Calculated properties

* dissociation of adsorbed SiH2I2 into adsorbed SiH2I and adsorbed I on the Si-terminated (111) surface of NiSi2 precovered with 6.1 I per nm², cell cross-section 1.15 nm^2: RPBE//rev-vdW-DF2 (remark: not checked against measurements) reaction energy (each species adsorbed separately) 1.05 eV
* wz-ZnO alloyed with Se at an anion fraction of 8.33%, stress-free conditions, Zn48O44Se4 computational cell, 48 formula units reversing polarization by the lowest-barrier unconstrained path located: GGA-PBEsol (remark: not checked against measurements) switching barrier 60.0 meV per formula unit
* pristine MgO(100), one impact of a neutral 5 eV H atom, incident along the normal, on a line that passes 1.09 Å from O at the top and 1.11 Å from Mg at the top, slab at 0 K, at the moment of the greatest force on the projectile: r²SCAN+rVV10 on r²SCAN geometries (remark: not checked against measurements; one trajectory, not a mean) potential energy (relative to the slab at rest and the projectile far away) 3.12 eV
* Si dangling bond (backed by two N and one O) with an added CH3 near the Si4O5N2/Si(001) interface, in the amorphous Si4O5N2, 1.9 Å away from interface 1: HSE06 (remark: one site in one model) net spin moment (charge state 0) 0.00 μB
* amorphous-phase Y2Si2O7, reaction Si-O + HF → Si-F + H-O of one molecule with one Si-O bond, for one 1.64 Å Si–O bond chosen for a low-energy transition state, attacked Si bonded to 4 O, leaving O bonded to 1 Si and 2 Y at 106° and 147° to that bond: r²SCAN+rVV10 (remark: this method missed its lab check on reaction energies; a learned potential made the glass; other bonds change too; the search is unsure in glasses with a metal; the molecule splits at another bond first) free energy of reaction (each gas at 1 bar, 25 °C) -0.05 eV, free energy of reaction (each gas at 1 bar, 400 °C) 0.53 eV, free energy of reaction (each gas at 1 bar, 900 °C) 1.28 eV
* Ru1 Si1 (Pm-3m, #221), under uniaxial strain perpendicular to (110), in-plane lattice parameters fixed: r²SCAN (remark: not checked against measurements; approximate; only a few wavevectors were tested) true stress at the first instability (by a soft phonon) 22.7 GPa, engineering tensile strain at the first instability 7.1 %
* the reaction N2H4* → NH2NH* + H* on Ru(0001) precovered with 2.9 CH2CHCH2 per nm², 1.02 nm² cell: harmonic transition-state theory on RPBE//rev-vdW-DF2 log10 of the forward rate constant in s⁻¹ (200 °C) 7.2, log10 of the forward rate constant in s⁻¹ (300 °C) 8.3, log10 of the forward rate constant in s⁻¹ (400 °C) 9.0, log10 of the backward rate constant in s⁻¹ (300 °C, per site at unit coverages) 1.7
* short-circuited W(110)/HfO2(001)/W(110) capacitor with a polar Pca2_1 film, 8 cation planes thick, bcc W strained to fit the film, abrupt single-domain model, polarization counted from cubic fluorite, with 1/2 O added and 1/2 H added for each outermost cation at its top interface, polarized away from the top interface: LDA on r²SCAN+rVV10 geometries (remark: the same calculation in HSE06 missed its lab check) electron barrier (interface that the polarization points away from) 1.66 eV, electron barrier (interface that the polarization points toward) 1.96 eV, hole barrier (interface that the polarization points away from) 2.64 eV, hole barrier (interface that the polarization points toward) 2.34 eV
* the fourth transition state in the aqueous cleavage of the Si-N bond of Si(NH2)2(OH)-NHSiH3 (a cluster model of silicon nitride) by water, 4 further explicit waters, in pure water, associative path; at this point: H transfer: B3LYP-D4/C-PCM Si-N distance (bond to the leaving group) 2.049 Å, magnitude of the imaginary frequency 428 cm-1
* S2 Sn1 (P-3m1, #164), 1T polytype, shear on the (0001) plane along [1-100], all other stress components relaxed: optB88-vdW (remark: the indices depend on the axes' setting, which may be turned 180° about c from the usual one) true shear stress (at 1.4% shear strain) 0.13 GPa, true shear stress (at 3.5% shear strain) 0.28 GPa, true shear stress (at 7% shear strain) 0.40 GPa, true shear stress (at 8.8% shear strain) 0.42 GPa, true shear stress (at 9.6% shear strain) 0.41 GPa, true shear stress (at 10.5% shear strain) 0.40 GPa
* diamond-cubic Ge (Fd-3m), interstitial Ti, at the measured lattice, charge +2, spin 1, about C3v symmetry, nucleus: Ge with 4 Ge at 2.44 to 2.57 Å and 1 Ti at 2.58 Å, 2.58 Å from the atom with the most spin, mean of 3 alike: HSE06 (remark: the isotropic part lacks core polarization) principal ⁷³Ge hyperfine value (smallest in size) 7.38 MHz, principal ⁷³Ge hyperfine value (middle in size) 7.63 MHz, principal ⁷³Ge hyperfine value (largest in size) 7.92 MHz
* substitutionally Hf-doped Zn2SnO4 (P4122) (12.5% of Sn sites, 1.5×10²¹ cm⁻³), without spin-orbit coupling, periodic arrangement of neutral dopant atoms, undoped bulk r2SCAN cell dimensions: TASK on r²SCAN geometries (remark: not checked against measurements) band velocity relative to the undoped band's (corrected for the array's band folding, conduction band, at the level that one electron per dopant would reach) 1, spectral weight kept by the unfolded band (conduction band, at the level that one electron per dopant would reach) 95 %, share of the band on Hf (conduction band, at the level that one electron per dopant would reach) 0.7 %, share of the band on the replaced atom before doping (conduction band, at the level that one electron per dopant would reach) 3.1 %